Computed values

r2SCAN meta-GGA gives Pd5Hg [C2/m] a calculated band gap of 0.00 eV. DFT-LDA gives ordered LaTa<sub>0.5</sub>Nb<sub>0.5</sub>O<sub>4</sub> [Cm] (remark: doubtful: it includes the strain energy of another functional's geometry) a mixing energy relative to LaTaO<sub>4</sub> and LaNbO<sub>4</sub> in the Cmc21 structure of 0.273 meV per atom. GGA-PBEsol predicts that RbLiO [P4/nmm] has a modulus of rigidity (Hill average) of 9.89 GPa, a Young's modulus E in the Hill approximation of 22.30 GPa, a C11 of 74.41 GPa, a C12 of 3.91 GPa, a C13 of 2.76 GPa and a C33 of 1.25 GPa. GGA-PBEsol predicts that CaMgAg [I4mm] has an electrical resistivity at 300 K of 14.0 μΩ·cm. r2SCAN meta-GGA predicts that RbInBr<sub>6</sub> [P1] (remark: doubtful) has a CBM effective mass of 2.47 m₀. r2SCAN meta-GGA predicts that VTaC [R3m] has a density of states within about 0.2 eV of the Fermi energy of 0.694 states/eV per atom, an average Fermi velocity of 2.756 10⁵ m/s, a polarization-averaged intraband plasma energy of 3.270 eV, an intraband plasma energy for polarisation parallel to the basal plane of 3.134 eV, an ω<sub>p</sub> ∥ c of 3.528 eV and a direction-averaged resistivity scaling figure of merit (ρ<sub>0λ</sub>) of 13.87 10⁻¹⁶ Ω m². HISS gives CdY<sub>2</sub>Ag [P4/mmm] a volume per atom of 25.4 Å³ per atom. MACE-MPA-0 (machine-learned potential) predicts that BaLaZn<sub>2</sub>In<sub>2</sub> [P-3m1] (remark: doubtful: the cell and its end members may not have kept one structure) has a mixing energy relative to BaLaZn<sub>4</sub> and BaLaIn<sub>4</sub> in the P6/mmm structure of -45.45 meV per atom. GGA-PBEsol gives Na<sub>2</sub>HgSiTe<sub>4</sub> [I-42m] a volume per atom of 34.8 Å³ per atom. GGA-PBEsol predicts that TiCuIn [P63/mmc] has a mass per unit volume of 7.748 g/cm³, a mean NN distance of 2.656 Å, an a-axis lattice constant of 4.426 Å, a c lattice constant of 5.716 Å and a ⟨d<sub>NN</sub>⟩ (Ti site, 14-fold coordination) of 2.918 Å. HSE06 hybrid DFT gives YZrF<sub>6</sub> [Fm-3m] (uniaxially strained by +1.5% along [110]) a lowest optical-branch frequency at the BZ center (negative for an imaginary mode) of 32.03 1/cm. HSE06 hybrid DFT gives ordered BeTe<sub>0.25</sub>Se<sub>0.75</sub> [Amm2] a calculated band gap of 3.12 eV. GGA-PBEsol gives SrAu<sub>2</sub>O<sub>2</sub> [I4<sub>1</sub>/amd] (remark: without LO-TO splitting) a highest-frequency Γ mode without LO–TO splitting of 560 1/cm. PET-OMat-S (machine-learned potential) predicts that Pb3Zn2S2Se3 [R3m] has a volume per atom of 25.6 Å³ per atom. DFT-LDA gives ordered Mg<sub>0.2</sub>Cd<sub>0.4</sub>Hg<sub>0.4</sub>Se [I-4m2] an E<sub>f</sub> of -0.53 eV/atom. PET-OMat-S (machine-learned potential) gives ordered Sc<sub>0.25</sub>In<sub>0.5</sub>Al<sub>0.25</sub>N [R-3m] a lowest optical-branch frequency at the BZ center (negative for an imaginary mode) of 89.22 1/cm. SCAN+rVV10 gives Mg<sub>2</sub>BiN [R-3m] a volume per atom of 17.2 Å³ per atom. HSE06 hybrid DFT predicts that SrLa<sub>2</sub>ZrO<sub>6</sub> [R3] has a CBM effective mass of 0.56 m₀. PET-MAD-S 1.6+D3(BJ) (machine-learned potential) predicts that ordered In<sub>0.25</sub>Al<sub>0.75</sub>N [P3m1] ((0001)-plane biaxial strain: +2.4%, cell clamped out of plane) has a strain energy E<sub>s</sub> of 17.76 meV per atom and a direction-averaged in-plane stress σ<sub>ip</sub> (positive for tension) of 9.828 GPa. PET-OMat-S (machine-learned potential) predicts that CsNa2SbSeS3 [Cm] has a compression modulus of 17 GPa. PET-OMat-S (machine-learned potential) predicts that Ru3CdSiGe [I4/mmm] (on the lattice of Ru3ZnSiGe) (remark: without LO-TO splitting) has a highest-frequency Γ mode without LO–TO splitting of 350 1/cm. r2SCAN meta-GGA gives Sr<sub>2</sub>GeO<sub>4</sub> [I4/mmm] a volume per atom of 13.0 Å³ per atom. HSE06 hybrid DFT predicts that HfVGe [P4/nmm] has a calculated band gap of 0.00 eV. PET-MAD-S 1.6 (machine-learned potential) predicts that B3Al2P2Sb3 [R3m] has a modulus of rigidity (Hill average) of 61.30 GPa, a Young's modulus E in the Hill approximation of 150.3 GPa, a C11 of 184.3 GPa, a C12 of 48.50 GPa, a C13 of 38.21 GPa and a C33 of 203.6 GPa.